Simulation summary

optB88-vdW//r2SCAN+rVV10 run on bare Ru(0001) surface, reaction Ru(tmm)(CO)3 → Ru(tmm)(CO)2* + CO* (Ru(tmm)(CO)3 = tricarbonyl(trimethylenemethane)ruthenium) at a full inhibitor layer of 1,2-ethanedithiol (bound by ethanedithiol → C2H5S2* + ½ H2; 3.2 per nm²), less one molecule per cell,, supercell area of 1.57 nm² (remark: not checked against measurements; an unconfirmed saddle; other bonds change too) finished: transition-state energy (relative to the separated reactants) = -1.19 eV, activation barrier (from the adsorbed state) = 1.23 eV, shift of the transition-state energy by the inhibitor (inhibited less uninhibited surface, each at its best site) = 1.96 eV
r2SCAN+rVV10 run on bare W(110), reaction MoF6 → MoF5* + F* at a full inhibitor layer of butylphosphonic acid (bound by BuPO3H2 → PC4H10O3* + ½ H2; 5.4 per nm²), 1.48 nm² cell (remark: not checked against measurements; from a constrained structure, not a true saddle; the inhibitors move aside, over an unknown barrier; the top may be a constrained point on the way into the layer) finished: transition-state energy (relative to the separated reactants) = -0.64 eV, shift of the transition-state energy by the inhibitor (inhibited less uninhibited surface, each at its best site) = 2.60 eV
RPBE//r2SCAN+rVV10 run on bare Cu(110) surface, reaction Ru(tmm)(CO)3 → Ru(CO)3* + tmm* (Ru(tmm)(CO)3 = tricarbonyl(trimethylenemethane)ruthenium), supercell area of 1.08 nm² (remark: r2SCAN+rVV10 missed its lab check on barriers; a higher saddle may lie on the way; crowded by its periodic images) finished: transition-state energy (relative to the separated reactants) = 0.23 eV
r2SCAN+rVV10 run on native-oxide model for ruthenium consisting of a disordered RuO2 layer on Ru(0001) with 3.8 OH per square nanometre, reaction Ru(EtCp)2 → C14H17Ru* + H* (by C-H scission; Ru(EtCp)2 = bis(ethylcyclopentadienyl)ruthenium) at a full inhibitor layer of bis(dimethylamino)dimethylsilane (bound by SiMe2(NMe2)2 + H* → SiC4H12N* + C2H7N; 1.9 per nm²), supercell area of 1.57 nm² (remark: not checked against measurements; an unconfirmed saddle; one patch of a glass that a learned potential made) finished: transition-state energy (relative to the separated reactants) = 2.12 eV, activation barrier (from the adsorbed state) = 2.95 eV, shift of the transition-state energy by the inhibitor (inhibited less uninhibited surface, each at its best site) = 2.54 eV
r2SCAN+rVV10 run on bare TiN(100), reaction [C5H9O2]* + Mo(CO)6 → [C5H9O2]Mo(CO)5* + CO at a full inhibitor layer of pivalic acid (bound by tBuCOOH → C5H9O2* + ½ H2; 3.9 per nm²), less one molecule per cell,, 1.78 nm² cell (remark: not checked against measurements; from a constrained structure, not a true saddle) finished: transition-state energy (relative to the separated reactants) = 4.08 eV
HSE06-D3(BJ)//r2SCAN+rVV10 run on dimerized Si(100)-(2×1) surface saturated with one Cl atom per dimer atom, reaction Ru(PhEt)(Et-chd) → Ru(PhEt)* + Et-chd (Ru(PhEt)(Et-chd) = (1-ethyl-1,4-cyclohexadiene)(ethylbenzene)ruthenium), supercell area of 1.18 nm² (remark: r2SCAN+rVV10 missed its lab check on barriers; a lower path may exist; a spin crossing wasn't calculated; crowded by its periodic images; its electronic state is in doubt) finished: transition-state energy (relative to the separated reactants) = 0.92 eV
rev-vdW-DF2//r2SCAN+rVV10 run on amorphous SiO2 with 4.1 OH/nm², reaction OH* + Si(OH)(OtBu)3 → C12H27O4Si* + H2O (Si(OH)(OtBu)3 = tris(tert-butoxy)(hydroxy)silane) at a full inhibitor layer of (dimethylamino)trimethylsilane (bound by SiMe3(NMe2) + H* → SiC3H9* + C2H7N; 2.8 per nm²), less one molecule per cell,, supercell area of 1.45 nm² (remark: not checked against measurements; one patch of a glass that a learned potential made; the slab has a lower form) finished: transition-state energy (relative to the separated reactants) = 0.74 eV, activation barrier (from the adsorbed state) = 1.60 eV, shift of the transition-state energy by the inhibitor (inhibited less uninhibited surface, each at its best site) = 0.69 eV, reaction energy (from the separated reactants to the adsorbed products) = 0.25 eV, reaction energy (from the separated reactants to the separated products) = 0.49 eV
r2SCAN+rVV10 run on aminated m-HfO2(001) (3.8 μ-NH2 and 3.8 μ-OH per nm²), reaction N-H* + HfCl4 → N-HfCl3* + HCl at a full inhibitor layer of aniline (bound by aniline + NH2* → C6H6N* + NH3; 3.8 per nm²), less one molecule per cell,, supercell area of 1.06 nm² (remark: not checked against measurements; the slab has a lower form) finished: transition-state energy (relative to the separated reactants) = -0.59 eV, activation barrier (from the adsorbed state) = 1.37 eV, shift of the transition-state energy by the inhibitor (inhibited less uninhibited surface, each at its best site) = 0.36 eV, reaction energy (from the separated reactants to the adsorbed products) = -1.02 eV, reaction energy (from the separated reactants to the separated products) = -0.60 eV
optB88-vdW//r2SCAN+rVV10 run on a-Si3N4 with 4.3 NH2/nm² and 4.3 NH/nm², reaction N-H* + Hf(NMe2)4 → N-Hf(NMe2)3* + HNMe2 (Hf(NMe2)4 = tetrakis(dimethylamido)hafnium) at a full inhibitor layer of pinacolborane (bound by HBpin + H* → BC6H12O2* + H2; 1.7 per nm²), supercell area of 1.16 nm² (remark: not checked against measurements; its edge-sharing tetrahedra may be unusually reactive; one patch of a glass that a learned potential made; the slab has a lower form) finished: transition-state energy (relative to the separated reactants) = 0.33 eV, activation barrier (from the adsorbed state) = 1.51 eV, shift of the transition-state energy by the inhibitor (inhibited less uninhibited surface, each at its best site) = 1.27 eV, reaction energy (from the separated reactants to the adsorbed products) = 0.24 eV, reaction energy (from the separated reactants to the separated products) = 0.84 eV
rev-vdW-DF2//r2SCAN+rVV10 run on amorphous Al2O3 with 7.2 OH/nm², reaction O-H* + InMe3 → O-InMe2* + CH4 (InMe3 = trimethylindium) at a full inhibitor layer of aniline (bound by aniline + OH* → C6H6N* + H2O; 4.5 per nm²), supercell area of 1.11 nm² (remark: not checked against measurements; one patch of a glass that a learned potential made; the slab has a lower form) finished: transition-state energy (relative to the separated reactants) = 1.19 eV, activation barrier (from the adsorbed state) = 1.59 eV, shift of the transition-state energy by the inhibitor (inhibited less uninhibited surface, each at its best site) = 1.88 eV, reaction energy (from the separated reactants to the adsorbed products) = 0.51 eV, reaction energy (from the separated reactants to the separated products) = -1.26 eV
ωB97M-V//r2SCAN+rVV10 run on amorphous MoO3 with 4.1 OH per nm² (a model of molybdenum's native oxide), carrying the product of O-H* + MoO2(acac)2 → O-MoO2(acac)* + Hacac, reaction MoO2(acac)* + H2 → MoHO(OH)(acac)*, supercell area of 1.46 nm² (remark: not checked against measurements; one patch of a glass that a learned potential made; the precursor's own reaction is doubtful) finished: transition-state energy (relative to the separated reactants) = 1.88 eV, reaction energy (from the separated reactants to the adsorbed products) = 0.48 eV
optB88-vdW//r2SCAN+rVV10 run on OH-covered wurtzite CoO(0001) (5.7 bridging OH/nm²) as a model for the native oxide on Co, reaction HfCl4 → HfCl3* + Cl* at a full inhibitor layer of 3-hexyne (bound by hexyne + H* → C6H11*; 2.8 per nm²), supercell area of 1.40 nm² (remark: not checked against measurements; the top may be a constrained point on the way into the layer; the top of the way in, as none of the reaction's own was located; this method nearly closes the oxide's gap) finished: transition-state energy (relative to the separated reactants) = 0.07 eV, shift of the transition-state energy by the inhibitor (inhibited less uninhibited surface, each at its best site) = 2.62 eV
r2SCAN+rVV10 run on NH2/OH/NH-terminated amorphous Si2N2O (1.7, 3.4 and 3.4 groups/nm², respectively), reaction O-H* + Hf(OtBu)4 → O-Hf(OtBu)3* + tBuOH (Hf(OtBu)4 = tetrakis(tert-butoxo)hafnium), supercell area of 1.18 nm² (remark: this method missed its lab check on barriers; crowded by its periodic images; its edge-sharing tetrahedra may be unusually reactive; one patch of a glass that a learned potential made; the slab has a lower form) finished: transition-state energy (relative to the separated reactants) = -0.99 eV
optB88-vdW//r2SCAN+rVV10 run on 4H-SiC(0001), with one OH on each top Si atom, reaction Ru(PhEt)(Et-chd) → Ru(PhEt)* + Et-chd (with further changes of bonds; Ru(PhEt)(Et-chd) = (1-ethyl-1,4-cyclohexadiene)(ethylbenzene)ruthenium), 0.98 nm² cell (remark: r2SCAN+rVV10 missed its lab check on barriers; a lower path may exist; from a constrained structure, not a true saddle; on the hexagonally stacked one of this polytype's two terraces) finished: transition-state energy (relative to the separated reactants) = 1.48 eV
r2SCAN+rVV10 run on hydroxylated (0001) surface of hexagonal La2O3 with 10.0 OH groups per nm², reaction [C6H6N]* + HfCl4 → Cl* + [C6H6N]HfCl3 at a full inhibitor layer of aniline (bound by aniline + OH* → C6H6N* + H2O; 3.3 per nm²), less one molecule per cell,, supercell area of 1.20 nm² (remark: not checked against measurements; from a constrained structure, not a true saddle; the constraint may raise the top; the products lie above the transition state; the slab has a lower form; the surface has many forms, and lower ones may exist) finished: transition-state energy (relative to the separated reactants) = -1.18 eV
r2SCAN+rVV10 run on bare Co(0001) surface, reaction CoCp(CO)2 → Co(C5H5)(CO)* + CO* (CoCp(CO)2 = dicarbonyl(cyclopentadienyl)cobalt) at a full inhibitor layer of aniline (bound by aniline → C6H6N* + ½ H2; 2.0 per nm²), less one molecule per cell,, supercell area of 1.47 nm² (remark: not checked against measurements; from a constrained structure, not a true saddle) finished: transition-state energy (relative to the separated reactants) = -2.69 eV, activation barrier (from the adsorbed state) = 0.05 eV, shift of the transition-state energy by the inhibitor (inhibited less uninhibited surface, each at its best site) = -0.16 eV